Ta3Nb2CrC6 (P3m1) (-4.5% uniaxial strain along [1-100], other dimensions held) was studied in PET-OMat-S (machine-learned potential), where its ΔE vs. the undeformed cell equals 37.63 meV/atom and its σ_uniaxial (tensile > 0) equals -26.11 GPa.
Within DFT-PBEsol, Y3TiCo8 (R3m) is found to have a formation energy of -0.20 eV atom⁻¹.
Within HSEsol, Cs2LuScSe4 (R-3m) is found to have an average volume per atom of 29.2 Å^3/atom.
MnZrO3 (R3c) ((0001) biaxial strain, ε = -0.75%) was studied in rigid-ion Morse (force field), where its average volume per atom equals 12.3 Å^3/atom.
Within DFT-HSE06, CdRhSi2 (P4/nmm) is found to have an average volume per atom of 15.9 Å^3/atom.
Within DFT-r2SCAN, Pd5SnGe (P4/mmm) is found to have an average volume per atom of 16.1 Å^3/atom.
Within DFT (LDA), Ir7Co (I4/mmm) is found to have a net magnetization of 0.00 μB/atom.
Within rVV10, HfNbTe4 (P-3m1) is found to have an average volume per atom of 29.5 Å^3/atom.
Within DFT-r2SCAN, Mg3Y4Ga (P4/mmm) is found to have a formation energy of -0.27 eV atom⁻¹.
CoIrF6 (R-3) was studied in GAM, where its theoretical band gap equals 0.00 eV.
A15 V3Ir (Pm-3n) was studied in DFT-HSE06, where its theoretical band gap equals 0.00 eV. In experiments on it, the band gap is 0 eV (A15, a metal, no gap).
potassium hexafluoroplatinate(IV) (P-3m1) was studied in GW (G0W0 from PBE), where its theoretical band gap equals 6.58 eV.